Relaxed structures from a DFT study of these cases:
- W on Ga's site with added H near the interface of amorphous SiO2 on amorphous InGaZnO4 (model 2)
- W on Ga's site near the interface of amorphous SiO2 on amorphous InGaZnO4 (model 2)

They can include metastable forms and reference structures, such as a clean host or a free molecule. Learned potentials proposed many of the starting structures, and made any amorphous part.

A periodic cell (Ga19HIn20O150Si35WZn20, charge +3, net moment 1 μB), relaxed in HSE06:
246
Lattice="11 0 0 0 11 0 0 0 26.7144" pbc="T T T"
O 7.004 1.397 0.101
In 8.383 5.756 0.061
Zn 10.73 3.533 0.649
O 7.287 3.888 0.555
O 6.685 6.899 0.684
Zn 5.819 0.116 0.835
O 9.656 10.508 0.801
O 6.731 9.445 0.874
Ga 2.542 10.528 1.032
Zn 2.722 7.607 1.123
O 9.791 7.818 1.242
Zn 2.381 2.588 1.696
O 3.973 6.312 1.689
O 4.19 0.072 1.772
O 1.497 9.177 1.758
O 1.058 4.104 2.036
O 1.524 0.893 2.139
O 9.759 2.5 2.09
O 9.06 5.371 2.07
In 8.486 9.186 2.129
Zn 10.513 0.655 2.156
Zn 10.742 6.561 2.32
In 7.954 3.509 2.599
In 5.75 6.686 2.562
O 3.57 3.366 2.92
O 1.51 6.854 2.943
In 2.854 5.272 3.147
O 6.639 2.085 3.33
O 7.475 7.722 3.414
O 9.034 10.812 3.391
Ga 4.574 10.387 3.483
Ga 1.671 8.594 3.585
In 0.045 3.492 3.738
O 6.8 5.151 3.687
Ga 8.505 6.062 3.812
O 3.554 8.88 3.757
O 6.368 10.286 3.816
Zn 4.844 2.488 4.032
Zn 1.911 0.703 4.069
Ga 7.509 0.712 4.176
O 9.19 4.116 4.418
O 4.495 6.37 4.377
O 10.069 6.822 4.375
O 3.826 0.715 4.535
O 0.857 9.995 4.525
O 0.488 1.799 4.809
O 1.57 4.682 5.068
Zn 6.901 8.731 5.125
Zn 9.96 10.872 5.165
Ga 5.754 5.293 5.369
Ga 3.782 7.807 5.426
O 4.611 3.781 5.548
O 1.841 7.835 5.548
O 8.58 1.337 5.568
In 0.285 6.33 5.977
Ga 2.858 3.79 6.134
O 5.064 9.111 6.066
O 8.393 9.62 6.071
O 6.701 6.859 6.193
In 8.928 3.284 6.363
Ga 1.103 9.491 6.381
O 7.006 4.33 6.519
In 4.296 0.172 6.594
O 6.079 1.121 6.567
Ga 0.781 1.648 6.713
O 2.604 1.999 6.687
O 0.018 10.991 6.881
O 4.072 6.7 6.956
O 9.543 5.356 7.067
O 2.646 10.05 7.206
Zn 7.806 0.458 7.261
Zn 6.114 2.849 7.441
O 10.762 2.97 7.409
Ga 7.775 5.899 7.37
O 10.881 8.377 7.415
Zn 5.476 7.905 7.601
Ga 9.088 8.876 7.564
O 2.901 4.328 7.889
O 0.988 6.104 8.062
O 8.056 2.325 8.202
Ga 2.92 6.144 8.237
Zn 10.882 4.56 8.448
O 8.284 7.469 8.456
Zn 3.226 2.608 8.728
O 4.304 0.719 8.807
O 8.41 10.167 8.787
O 7.353 5.253 9.149
Ga 0.661 7.765 9.115
O 5.279 3.198 9.235
O 2.56 7.795 9.183
In 2.6 10.511 9.204
O 1.759 1.453 9.393
O 5.449 8.348 9.442
Ga 8.732 2.705 9.841
O 4.246 5.927 9.883
Ga 8.809 6.236 9.915
Ga 5.804 4.797 10.007
O 0.692 9.603 9.95
Zn 9.922 10.486 10.018
O 9.709 4.354 10.202
In 5.529 1.391 10.347
H 3.63 5.297 10.348
O 10.402 7.155 10.333
In 7.218 8.997 10.261
O 9.918 1.414 10.471
Ga 3.946 7.876 10.573
O 2.942 3.964 10.693
Ga 0.694 1.568 10.802
O 3.451 9.805 11.022
O 7.435 2.226 11.144
O 7.918 7.144 11.301
O 6.224 10.665 11.363
O 8.867 9.725 11.575
O 6.026 4.831 11.811
O 2.487 7.419 11.871
In 1.56 9.358 11.915
O 4.147 1.994 12.039
O 1.036 3.033 12.022
Zn 10.533 4.495 12.025
O 0.975 0.425 12.21
W 2.952 3.293 12.301
O 5.078 7.873 12.264
In 7.908 0.48 12.418
In 9.688 7.877 12.402
Zn 6.85 3.408 12.776
In 4.671 9.92 12.762
In 6.756 6.47 12.928
O 10.63 6.1 12.991
O 3.534 4.673 13.199
In 3.534 6.76 13.477
O 0.291 8.805 13.605
O 6.634 1.754 13.689
In 0.416 1.702 13.772
O 10.225 3.419 13.845
O 7.986 4.762 13.75
O 2.64 9.816 13.835
O 9.398 0.666 13.867
O 8.205 7.654 14.004
O 2.307 2.613 14.303
O 5.837 10.428 14.313
O 5.363 6.439 14.504
Zn 0.402 6.059 14.667
Si 1.265 9.604 14.657
Si 9.069 4.109 14.751
Si 5.9 0.927 14.898
O 0.395 10.94 15.136
O 2.157 6.539 15.202
O 4.422 1.47 15.261
Si 9.716 10.944 15.282
Si 8.181 8.17 15.539
O 8.972 9.572 15.523
Si 3.266 2.509 15.668
O 8.277 3.115 15.711
O 9.948 5.11 15.809
Si 5.39 7.216 15.934
O 4.046 8.136 15.896
O 3.992 3.893 16.125
O 6.661 8.179 16.08
O 1.482 8.876 16.072
O 6.818 1.008 16.234
Si 2.544 7.691 16.324
O 9.436 0.924 16.504
O 8.982 7.274 16.606
Si 8.121 1.839 16.687
O 2.304 2.004 16.857
O 5.268 6.083 17.057
Si 9.427 5.872 17.233
Si 4.733 4.59 17.399
O 2.518 7.29 17.847
O 6.004 3.746 17.904
O 8.275 5.022 17.929
O 0.514 0.673 18.227
O 8.122 2.367 18.193
O 10.628 6.148 18.25
Si 1.789 1.685 18.362
Si 7.461 3.78 18.608
O 3.687 4.691 18.604
O 1.32 3.034 19.126
O 2.949 0.922 19.211
O 9.917 9.633 19.273
Si 2.606 7.776 19.4
O 3.093 9.296 19.545
Si 10.83 10.972 19.52
Si 10.901 6.457 19.844
O 1.148 7.462 19.991
Si 3.817 5.244 20.127
O 7.484 3.87 20.202
O 3.652 6.841 20.153
O 9.9 1.042 20.309
Si 2.672 10.695 20.253
O 0.162 4.999 20.507
O 9.698 7.312 20.514
O 1.083 10.614 20.491
Si 1.257 3.792 20.564
Si 9.325 8.889 20.631
O 5.27 5.035 20.701
O 2.676 4.466 20.944
O 7.732 8.965 20.947
Si 6.523 4.363 21.411
O 0.976 2.68 21.699
O 3.379 10.964 21.666
O 7.772 0.465 21.817
Si 9.388 0.513 21.754
O 9.877 9.918 21.813
O 5.631 9.841 22.179
Si 7.222 9.957 22.15
O 5.947 3.117 22.256
O 7.264 5.45 22.306
O 10.002 1.446 22.916
Si 4.417 10.65 22.854
Si 0.429 2.189 23.123
O 9.569 4.968 23.413
O 8.782 7.381 23.358
O 5.012 0.999 23.52
Si 8.22 5.867 23.53
Si 5.376 2.559 23.635
O 7.806 9.714 23.655
O 1.334 1.177 24.028
O 3.75 9.788 24.046
O 0.425 3.429 24.144
O 3.995 3.277 24.165
O 0.927 5.941 24.269
Si 8.832 8.659 24.34
Si 10.751 4.843 24.474
O 3.221 7.296 24.739
O 6.519 2.844 24.763
O 10.27 9.176 24.786
O 7.522 5.651 24.941
Si 3.956 8.673 25.192
Si 2.071 6.328 25.339
O 5.548 8.39 25.366
Si 1.159 1.296 25.637
Si 3.489 3.486 25.679
O 8.127 8.216 25.763
O 2.795 4.928 25.867
O 10.219 4.859 26.033
O 10.726 1.85 26.205
O 2.355 2.366 26.237
O 1.452 10.847 26.278
Si 6.391 2.885 26.372
O 1.337 7.131 26.543
Si 6.684 8.237 26.474
Zn 8.961 1.001 26.564
O 4.777 3.124 26.652
In 0.018 8.976 26.672
O 3.484 9.143 26.668

A periodic cell (Ga19In20O150Si35WZn20, charge +3), relaxed in r2SCAN:
245
Lattice="11 0 0 0 11 0 0 0 26.7144" pbc="T T T"
O 7.026 1.432 0.146
In 8.429 5.833 0.095
O 7.298 3.935 0.573
Zn 10.729 3.536 0.668
O 6.681 6.93 0.705
O 9.656 10.496 0.827
Zn 5.834 0.172 0.892
O 6.717 9.481 0.894
Ga 2.536 10.524 1.052
Zn 2.707 7.596 1.151
O 9.751 7.768 1.222
Zn 2.382 2.575 1.7
O 3.963 6.288 1.678
O 4.183 0.093 1.783
O 1.464 9.181 1.771
O 1.062 4.098 2.05
O 9.76 2.484 2.103
O 9.081 5.364 2.113
Zn 10.524 0.634 2.184
O 1.516 0.891 2.175
In 8.472 9.181 2.154
Zn 10.734 6.55 2.338
In 7.95 3.51 2.609
In 5.741 6.685 2.575
O 3.559 3.34 2.946
O 1.5 6.854 2.937
In 2.841 5.259 3.154
O 6.629 2.066 3.321
O 7.478 7.715 3.447
O 9.039 10.818 3.413
Ga 4.57 10.372 3.484
Ga 1.649 8.595 3.595
O 6.798 5.142 3.705
In 0.05 3.471 3.764
O 3.541 8.868 3.752
O 6.371 10.272 3.809
Ga 8.512 6.055 3.857
Zn 4.853 2.476 4.041
Zn 1.919 0.73 4.112
Ga 7.501 0.705 4.197
O 4.484 6.361 4.383
O 10.072 6.837 4.417
O 3.836 0.716 4.527
O 9.196 4.122 4.454
O 0.844 10.012 4.529
O 0.459 1.772 4.877
O 1.559 4.675 5.077
Zn 6.884 8.723 5.145
Zn 10.01 10.966 5.153
Ga 5.747 5.29 5.384
Ga 3.763 7.8 5.442
O 1.82 7.832 5.538
O 8.586 1.353 5.572
O 4.622 3.762 5.561
In 0.292 6.333 6.034
Ga 2.858 3.778 6.131
O 5.059 9.104 6.061
O 8.361 9.638 6.081
O 6.694 6.856 6.213
In 8.948 3.287 6.4
Ga 1.074 9.481 6.375
O 6.098 1.128 6.537
O 7.015 4.328 6.523
In 4.304 0.179 6.585
O 2.623 1.971 6.658
Ga 0.809 1.613 6.824
O 10.985 10.969 6.925
O 4.042 6.686 6.958
O 9.554 5.361 7.133
O 2.631 10.068 7.141
Zn 7.815 0.446 7.246
Zn 6.104 2.853 7.43
Ga 7.754 5.89 7.406
O 10.87 8.337 7.407
O 10.778 2.959 7.475
Zn 5.45 7.88 7.617
Ga 9.08 8.874 7.552
O 2.88 4.29 7.881
O 8.053 2.309 8.203
O 1.044 6.099 8.156
Ga 3.007 6.09 8.358
Zn 10.937 4.56 8.485
O 8.263 7.487 8.476
Zn 3.231 2.583 8.729
O 4.298 0.714 8.797
O 8.428 10.187 8.778
Ga 0.676 7.763 9.131
O 2.568 7.946 9.143
O 5.292 3.201 9.209
O 7.327 5.234 9.173
In 2.637 10.402 9.168
O 1.708 1.373 9.271
O 5.438 8.53 9.388
Ga 8.718 2.725 9.837
O 4.29 6.07 9.774
Ga 8.792 6.215 9.915
Ga 5.658 4.868 9.984
O 0.655 9.604 9.952
Zn 9.926 10.509 9.998
O 9.71 4.359 10.208
In 7.235 9.003 10.234
In 5.528 1.409 10.334
O 10.389 7.152 10.333
O 9.906 1.429 10.484
Ga 3.987 7.826 10.527
O 3.02 3.803 10.568
Ga 0.707 1.55 10.732
O 3.467 9.833 11.03
O 7.43 2.235 11.135
O 7.912 7.156 11.288
O 6.246 10.683 11.339
O 8.873 9.736 11.557
O 5.994 4.838 11.79
O 2.469 7.427 11.826
In 1.579 9.366 11.893
O 1.039 3.032 11.95
Zn 10.55 4.489 12.012
O 4.191 1.926 12.053
O 1.002 0.434 12.164
W 2.974 3.256 12.208
O 5.092 7.887 12.234
In 7.911 0.493 12.408
In 9.692 7.878 12.382
Zn 6.818 3.425 12.739
In 4.676 9.945 12.739
In 6.746 6.47 12.905
O 10.637 6.097 12.974
O 3.488 4.676 13.107
In 3.527 6.746 13.417
O 0.281 8.819 13.571
In 0.433 1.711 13.728
O 6.656 1.787 13.681
O 7.989 4.775 13.707
O 9.416 0.676 13.833
O 10.231 3.43 13.81
O 2.648 9.814 13.829
O 8.21 7.66 13.979
O 2.311 2.589 14.279
O 5.896 10.439 14.265
O 5.343 6.42 14.477
Zn 0.418 6.047 14.642
Si 1.263 9.6 14.637
Si 9.069 4.123 14.717
Si 5.921 0.937 14.877
O 0.406 10.945 15.114
O 4.428 1.441 15.241
O 2.166 6.511 15.182
Si 9.726 10.958 15.258
Si 8.181 8.181 15.514
O 8.96 9.594 15.498
Si 3.266 2.488 15.641
O 8.275 3.136 15.685
O 9.951 5.123 15.782
Si 5.378 7.208 15.904
O 4.037 8.137 15.875
O 6.653 8.173 16.042
O 1.456 8.847 16.044
O 4.005 3.874 16.093
O 6.836 1.014 16.218
Si 2.537 7.675 16.303
O 9.458 0.954 16.472
O 8.988 7.295 16.588
Si 8.136 1.86 16.667
O 2.312 1.988 16.846
O 5.262 6.077 17.034
Si 9.432 5.887 17.213
Si 4.734 4.577 17.375
O 2.51 7.288 17.832
O 6.011 3.743 17.893
O 8.273 5.041 17.913
O 0.511 0.655 18.218
O 8.146 2.385 18.176
O 10.633 6.156 18.236
Si 1.787 1.674 18.351
Si 7.469 3.793 18.601
O 3.683 4.671 18.581
O 1.304 3.024 19.112
O 2.944 0.92 19.217
O 9.907 9.623 19.279
Si 2.603 7.77 19.389
Si 10.824 10.965 19.52
O 3.089 9.293 19.551
Si 10.896 6.451 19.839
O 1.148 7.455 19.991
Si 3.817 5.229 20.105
O 3.659 6.829 20.125
O 7.494 3.879 20.2
O 9.896 1.04 20.311
Si 2.665 10.693 20.263
O 0.149 4.988 20.5
O 9.689 7.3 20.517
O 1.075 10.609 20.498
Si 1.249 3.781 20.554
Si 9.316 8.88 20.643
O 5.269 5.016 20.69
O 2.671 4.458 20.926
O 7.721 8.957 20.967
Si 6.526 4.361 21.415
O 0.979 2.668 21.697
O 3.367 10.968 21.682
O 7.763 0.466 21.82
Si 9.383 0.512 21.76
O 9.872 9.913 21.825
O 5.614 9.839 22.201
Si 7.207 9.96 22.163
O 5.952 3.113 22.267
O 7.255 5.449 22.327
O 10.001 1.445 22.923
Si 4.402 10.656 22.878
Si 0.433 2.185 23.128
O 9.568 4.967 23.424
O 8.776 7.388 23.372
O 5.011 1.003 23.542
Si 8.217 5.869 23.551
Si 5.382 2.564 23.653
O 7.796 9.726 23.669
O 1.338 1.173 24.04
O 0.437 3.431 24.148
O 3.724 9.802 24.074
O 4 3.287 24.187
O 0.925 5.949 24.28
Si 8.827 8.673 24.351
Si 10.754 4.842 24.484
O 6.527 2.855 24.782
O 3.216 7.298 24.771
O 10.273 9.186 24.788
O 7.537 5.661 24.976
Si 3.943 8.683 25.219
Si 2.062 6.327 25.363
O 5.541 8.415 25.377
Si 1.159 1.291 25.651
Si 3.491 3.488 25.705
O 8.121 8.242 25.781
O 2.777 4.923 25.896
O 10.232 4.856 26.051
O 10.728 1.854 26.225
O 2.362 2.353 26.26
O 1.446 10.839 26.296
Si 6.407 2.921 26.395
Si 6.674 8.271 26.492
Zn 8.971 1.03 26.637
O 1.319 7.125 26.571
O 4.785 3.14 26.68
In 0.014 8.97 26.683
O 3.47 9.134 26.706

A periodic cell (Ga19In20O150Si35WZn20, charge +1), relaxed in r2SCAN:
245
Lattice="11 0 0 0 11 0 0 0 26.7144" pbc="T T T"
O 3.454 9.135 0.014
In 8.409 5.842 0.097
Zn 8.967 1.188 0.18
O 6.941 1.487 0.194
O 7.225 3.994 0.599
Zn 10.675 3.533 0.652
O 6.664 6.947 0.692
Zn 5.801 0.189 0.916
O 6.693 9.5 0.898
O 9.647 10.514 0.877
Ga 2.499 10.531 1.063
Zn 2.684 7.588 1.155
O 9.712 7.782 1.235
Zn 2.32 2.576 1.698
O 3.967 6.281 1.651
O 4.147 0.096 1.795
O 9.544 2.358 1.83
O 1.427 9.184 1.768
O 0.973 4.057 2.055
O 9.088 5.34 2.082
O 1.482 0.887 2.183
In 8.444 9.229 2.189
Zn 10.497 0.623 2.31
Zn 10.732 6.547 2.303
In 7.928 3.47 2.613
In 5.748 6.68 2.558
O 3.507 3.335 2.941
O 1.512 6.841 2.891
In 2.887 5.281 3.176
O 6.601 2.077 3.417
O 7.487 7.703 3.436
Ga 4.571 10.348 3.483
O 8.99 10.847 3.469
Ga 1.635 8.585 3.587
O 6.811 5.134 3.684
O 3.534 8.845 3.701
Ga 8.521 6.037 3.817
O 6.376 10.264 3.789
In 0.155 3.57 3.889
Zn 1.928 0.723 4.122
Zn 4.801 2.474 4.051
O 4.507 6.355 4.345
Ga 7.396 0.728 4.399
O 9.209 4.041 4.388
O 10.103 6.769 4.373
O 3.84 0.69 4.532
O 0.833 10.01 4.513
O 0.493 1.793 4.852
O 1.612 4.723 5.098
Zn 6.91 8.701 5.142
Zn 9.963 10.864 5.199
Ga 5.766 5.275 5.378
Ga 3.766 7.79 5.411
O 4.608 3.783 5.549
O 1.826 7.837 5.491
O 8.658 1.326 5.644
O 5.073 9.075 5.99
In 0.278 6.379 6.066
O 8.41 9.576 6.069
Ga 2.876 3.811 6.202
O 6.708 6.812 6.194
O 6.205 1.058 6.382
In 8.992 3.27 6.394
Ga 1.095 9.488 6.368
O 7.043 4.281 6.47
In 4.374 0.131 6.579
O 2.653 1.994 6.634
Ga 0.852 1.612 6.822
O 4.034 6.645 6.888
O 0.028 10.977 6.912
O 9.582 5.319 7.044
O 2.665 10.05 7.114
Zn 7.909 0.448 7.355
Zn 6.18 2.786 7.399
O 10.841 2.988 7.416
Ga 7.792 5.845 7.39
O 10.887 8.336 7.363
Zn 5.48 7.814 7.57
Ga 9.078 8.845 7.597
O 2.886 4.299 7.963
O 1.052 6.098 8.101
O 8.08 2.31 8.209
Ga 3.041 6.128 8.363
O 8.337 7.39 8.427
Zn 10.962 4.556 8.491
O 4.355 0.718 8.691
Zn 3.293 2.587 8.753
O 8.456 10.153 8.797
O 5.319 3.168 9.136
O 7.404 5.148 9.123
Ga 0.712 7.774 9.111
O 2.594 7.887 9.134
In 2.656 10.444 9.139
O 1.754 1.42 9.237
O 5.46 8.663 9.213
O 4.445 6.143 9.651
Ga 8.713 2.767 9.874
Ga 5.697 4.838 9.943
Ga 8.854 6.177 9.909
O 0.692 9.605 9.901
Zn 9.936 10.507 10.07
O 9.791 4.366 10.18
In 5.513 1.396 10.324
O 10.47 7.133 10.313
O 9.946 1.466 10.415
In 7.115 8.964 10.414
Ga 4.128 7.878 10.499
Ga 0.759 1.603 10.721
O 3.461 3.883 10.889
O 3.512 9.845 10.928
O 7.415 2.279 11.138
O 8.026 7.119 11.26
O 6.261 10.763 11.333
O 8.861 9.746 11.586
O 6.174 4.906 11.676
O 3.9 1.44 11.878
O 1.15 3.019 11.928
O 2.824 7.566 11.924
O 5.563 8.161 11.868
In 1.662 9.352 11.86
Zn 10.781 4.483 12.004
O 0.881 0.375 12.091
In 7.911 0.548 12.393
W 3.261 3.07 12.422
In 9.73 7.874 12.368
In 4.654 9.922 12.712
In 6.696 6.543 12.835
Zn 6.651 3.482 12.877
O 10.665 6.092 12.962
In 3.043 5.944 13.249
O 4.632 3.583 13.383
O 0.349 8.806 13.511
In 0.407 1.715 13.64
O 6.637 1.73 13.697
O 10.226 3.457 13.822
O 7.891 4.777 13.811
O 2.646 9.968 13.796
O 9.384 0.715 13.851
O 8.244 7.609 13.934
O 5.096 6.563 14.191
O 2.317 2.524 14.302
O 5.867 10.377 14.266
Si 1.288 9.629 14.591
Si 9.031 4.112 14.723
Zn 0.393 5.98 14.658
Si 5.909 0.864 14.882
O 0.378 10.945 15.07
Si 9.709 10.936 15.239
O 4.418 1.337 15.308
Si 8.121 8.156 15.448
O 8.931 9.563 15.436
O 2.009 6.38 15.476
Si 3.27 2.404 15.663
O 8.305 3.074 15.703
Si 5.25 7.197 15.675
O 9.882 5.128 15.808
O 6.56 8.132 15.846
O 3.953 8.121 15.938
O 1.441 8.876 15.998
O 3.964 3.79 16.134
O 6.826 0.96 16.228
Si 2.458 7.666 16.353
O 9.432 0.867 16.512
O 8.85 7.297 16.611
Si 8.126 1.803 16.672
O 5.302 5.997 16.762
O 2.292 1.914 16.858
Si 9.369 5.907 17.213
Si 4.734 4.594 17.309
O 5.974 3.759 17.922
O 2.438 7.448 17.927
O 8.268 5.016 17.962
O 8.096 2.349 18.183
O 10.562 6.234 18.248
O 0.488 0.642 18.254
Si 1.758 1.669 18.358
O 3.699 4.83 18.52
Si 7.441 3.767 18.602
O 1.267 3.043 19.075
O 2.901 0.958 19.283
O 9.89 9.628 19.321
Si 2.553 7.836 19.479
Si 10.788 10.981 19.553
O 3.059 9.342 19.725
Si 10.851 6.489 19.845
Si 3.805 5.287 20.071
O 1.094 7.491 20.077
O 7.455 3.843 20.211
O 3.613 6.876 20.197
O 9.834 1.053 20.318
Si 2.615 10.761 20.356
Si 1.229 3.806 20.513
O 0.126 5.011 20.477
O 9.635 7.314 20.553
O 1.021 10.676 20.576
O 5.248 5.042 20.676
Si 9.274 8.895 20.675
O 2.664 4.465 20.857
O 7.675 8.999 20.984
Si 6.492 4.369 21.406
O 0.968 2.694 21.667
O 3.315 0.079 21.769
Si 9.351 0.54 21.781
O 7.73 0.507 21.861
O 9.823 9.936 21.859
O 5.57 9.905 22.215
Si 7.167 9.999 22.185
O 5.904 3.141 22.284
O 7.229 5.456 22.318
O 9.999 1.48 22.918
Si 4.372 10.715 22.928
Si 0.435 2.218 23.108
O 9.546 4.994 23.405
O 8.736 7.413 23.361
Si 8.191 5.888 23.54
O 5 1.041 23.614
Si 5.351 2.611 23.684
O 7.752 9.739 23.685
O 1.344 1.21 24.022
O 0.446 3.481 24.104
O 3.703 9.834 24.108
O 3.96 3.332 24.194
O 0.888 5.999 24.264
Si 8.801 8.692 24.352
Si 10.734 4.87 24.464
O 6.486 2.918 24.813
O 3.187 7.325 24.772
O 10.257 9.178 24.782
O 7.522 5.681 24.969
Si 3.922 8.7 25.239
Si 2.018 6.365 25.359
O 5.52 8.428 25.381
Si 1.144 1.306 25.637
Si 3.444 3.526 25.711
O 8.101 8.261 25.781
O 2.715 4.954 25.892
O 10.212 4.875 26.028
O 10.727 1.883 26.173
O 2.343 2.372 26.258
O 1.443 10.855 26.281
Si 6.348 2.966 26.428
Si 6.658 8.296 26.497
O 1.282 7.157 26.568
O 4.728 3.203 26.695
In 10.957 9.009 26.703

A periodic cell (Ga19In20O150Si35WZn20, net moment 1 μB), relaxed in r2SCAN:
245
Lattice="11 0 0 0 11 0 0 0 26.7144" pbc="T T T"
In 10.996 9.066 -0.001
O 3.467 9.152 0.004
In 8.433 5.894 0.102
Zn 9.027 1.199 0.223
O 6.991 1.526 0.169
Zn 10.715 3.56 0.607
O 7.224 4.048 0.571
O 6.665 6.986 0.688
Zn 5.876 0.245 0.947
O 6.768 9.55 0.89
O 9.748 10.564 0.958
Ga 2.535 10.57 1.058
Zn 2.679 7.624 1.158
O 9.722 7.793 1.193
O 3.954 6.312 1.642
Zn 2.356 2.594 1.727
O 4.219 0.076 1.771
O 9.532 2.435 1.778
O 1.458 9.201 1.754
O 1.015 4.104 2.004
O 1.627 0.886 2.141
O 9.076 5.376 2.094
In 8.498 9.234 2.201
Zn 10.705 6.599 2.339
Zn 10.582 0.759 2.419
In 7.894 3.502 2.583
In 5.73 6.7 2.56
O 3.563 3.386 2.927
O 1.488 6.881 2.919
In 2.853 5.3 3.148
O 6.597 2.046 3.345
O 7.471 7.711 3.436
Ga 4.553 10.356 3.466
O 8.966 10.827 3.495
Ga 1.64 8.641 3.586
O 6.754 5.133 3.678
O 3.534 8.845 3.705
In 0.066 3.657 3.803
Ga 8.476 6.04 3.84
O 6.343 10.244 3.825
Zn 4.824 2.484 4.045
Ga 7.434 0.69 4.29
Zn 1.926 0.877 4.256
O 0.165 1.677 4.252
O 9.134 4.099 4.396
O 4.464 6.347 4.351
O 10.06 6.807 4.379
O 3.864 0.711 4.517
O 0.865 10.058 4.539
Zn 10.073 0.172 5.142
O 1.547 4.703 5.07
Zn 6.872 8.711 5.149
Ga 5.7 5.264 5.391
Ga 3.732 7.774 5.417
O 1.809 7.854 5.518
O 8.549 1.358 5.629
O 4.555 3.742 5.586
In 0.269 6.378 6.036
O 5.003 9.066 6.03
Ga 2.777 3.715 6.154
O 6.68 6.818 6.189
O 8.263 9.624 6.165
O 2.362 1.904 6.324
In 8.96 3.267 6.389
Ga 1.034 9.513 6.361
O 6.114 1.07 6.508
O 7.003 4.297 6.481
In 4.317 0.131 6.562
O 10.958 0.016 6.926
O 4.03 6.598 6.896
O 9.568 5.32 7.051
O 2.586 10.117 7.133
Zn 7.832 0.398 7.314
Ga 0.884 1.527 7.379
Zn 6.146 2.801 7.399
O 10.811 2.982 7.423
Ga 7.775 5.855 7.377
O 10.857 8.35 7.377
Zn 5.463 7.81 7.561
Ga 9.043 8.861 7.605
O 2.811 4.205 7.928
O 1.058 6.097 8.103
O 8.071 2.289 8.211
Ga 3.017 6.071 8.339
O 8.322 7.388 8.437
Zn 10.931 4.571 8.473
O 4.234 0.793 8.75
O 8.419 10.128 8.864
Zn 3.342 2.696 8.969
O 7.409 5.152 9.127
Ga 0.709 7.775 9.096
O 2.599 7.899 9.123
O 1.656 1.421 9.166
O 5.36 3.18 9.17
O 5.427 8.613 9.235
In 2.7 10.337 9.16
O 4.369 6.067 9.684
Ga 8.706 2.758 9.86
Ga 5.728 4.854 9.944
Ga 8.862 6.178 9.9
O 0.702 9.604 9.918
Zn 9.92 10.459 10.084
O 9.786 4.354 10.193
In 5.555 1.368 10.303
O 10.476 7.132 10.313
O 9.919 1.433 10.43
In 7.118 8.943 10.398
Ga 4.116 7.825 10.513
Ga 0.719 1.573 10.735
O 3.403 3.704 10.84
O 3.513 9.808 10.97
O 7.425 2.281 11.162
O 8.029 7.103 11.266
O 6.277 10.742 11.338
O 8.874 9.724 11.632
O 6.144 4.908 11.694
O 1.135 2.976 11.94
O 2.801 7.516 11.92
O 5.557 8.136 11.883
In 1.658 9.312 11.881
O 3.908 1.352 11.96
Zn 10.77 4.463 11.992
O 0.902 0.352 12.098
In 7.938 0.537 12.388
W 3.264 2.982 12.446
In 9.737 7.856 12.368
In 4.675 9.919 12.72
Zn 6.681 3.46 12.848
In 6.702 6.535 12.842
O 10.67 6.071 12.959
In 3.054 5.89 13.223
O 4.646 3.543 13.355
O 0.355 8.774 13.548
In 0.403 1.697 13.647
O 6.66 1.714 13.709
O 10.248 3.453 13.845
O 7.902 4.755 13.811
O 2.651 9.943 13.815
O 9.398 0.716 13.872
O 8.258 7.583 13.952
O 5.105 6.531 14.205
O 2.335 2.501 14.31
O 5.872 10.361 14.291
Zn 0.411 5.98 14.643
Si 1.297 9.607 14.613
Si 9.044 4.107 14.73
Si 5.93 0.852 14.891
O 0.387 10.926 15.089
O 4.44 1.332 15.324
Si 9.718 10.926 15.253
O 8.926 9.561 15.442
O 2.01 6.357 15.495
Si 8.126 8.148 15.455
Si 3.293 2.397 15.671
O 8.326 3.07 15.72
Si 5.257 7.181 15.677
O 9.887 5.137 15.81
O 6.564 8.121 15.85
O 3.96 8.101 15.945
O 1.453 8.862 16.026
O 3.985 3.786 16.136
O 6.841 0.956 16.243
Si 2.466 7.644 16.362
O 9.443 0.853 16.531
O 8.854 7.306 16.631
Si 8.142 1.798 16.684
O 5.321 5.991 16.777
O 2.307 1.916 16.86
Si 9.381 5.911 17.215
Si 4.752 4.587 17.316
O 5.99 3.751 17.93
O 2.457 7.426 17.938
O 8.282 5.016 17.962
O 8.112 2.346 18.195
O 10.576 6.237 18.25
O 0.505 0.646 18.253
Si 1.773 1.672 18.36
O 3.716 4.824 18.526
Si 7.46 3.768 18.607
O 1.287 3.051 19.07
O 2.918 0.96 19.279
O 9.905 9.63 19.318
Si 2.568 7.835 19.483
Si 10.804 10.982 19.551
O 3.077 9.342 19.716
Si 10.866 6.495 19.846
Si 3.826 5.288 20.075
O 1.107 7.501 20.081
O 7.484 3.858 20.213
O 3.625 6.876 20.206
O 9.855 1.06 20.309
Si 2.634 10.762 20.352
Si 1.248 3.809 20.512
O 0.15 5.018 20.474
O 9.649 7.32 20.552
O 1.04 10.673 20.568
O 5.276 5.057 20.666
Si 9.289 8.903 20.677
O 2.686 4.463 20.859
O 7.69 9.008 20.98
Si 6.52 4.389 21.406
O 0.978 2.692 21.652
O 3.336 0.086 21.758
O 7.744 0.519 21.837
Si 9.365 0.554 21.774
O 9.84 9.95 21.851
O 5.586 9.917 22.204
Si 7.183 10.014 22.181
O 5.928 3.155 22.266
O 7.252 5.483 22.312
O 10.005 1.501 22.906
Si 4.391 10.729 22.925
Si 0.445 2.234 23.103
O 8.754 7.452 23.346
O 9.581 5.043 23.372
Si 8.22 5.922 23.533
O 5.022 1.061 23.593
Si 5.375 2.632 23.672
O 7.773 9.77 23.677
O 1.36 1.225 23.998
O 0.458 3.511 24.074
O 3.719 9.85 24.097
O 3.987 3.358 24.167
O 0.93 6.022 24.238
Si 10.762 4.908 24.443
Si 8.82 8.722 24.354
O 6.516 2.942 24.786
O 3.231 7.342 24.757
O 10.268 9.22 24.788
O 7.561 5.706 24.96
Si 3.947 8.723 25.24
Si 2.052 6.39 25.346
O 5.551 8.487 25.38
Si 1.18 1.315 25.622
Si 3.467 3.542 25.69
O 8.115 8.276 25.768
O 2.745 4.974 25.867
O 10.232 4.914 25.998
O 10.766 1.902 26.148
O 2.375 2.386 26.211
O 1.482 10.859 26.244
Si 6.38 2.995 26.404
O 1.306 7.186 26.54
Si 6.682 8.34 26.505
O 4.756 3.216 26.662
